DFT results

compound	symmetry	case	functional	remark	result
hcp La	P6_3/mmc	-	DFT-r2SCAN	doubtful	average Fermi velocity 3.570 10⁵ m/s
Pb2ZrHfO6	Cm	-	DFT-HSE06	-	theoretical band-gap energy 4.13 eV
monoclinic ordered InP0.375As0.625	Pm	(001)-plane biaxial strain: +1%	DFT-r2SCAN	-	length of lattice vector a 7.458 Å; unit-cell edge length b 4.308 Å; c-axis length 14.07 Å; volumetric mass density 5.172 g/cm³; mean nearest-neighbour (NN) spacing 2.600 Å; minimum first-shell distance around As 2.633 Å
monoclinic Pt2SnZrS8	C2/m	-	DFT-PBE	-	E_f -0.60 eV atom⁻¹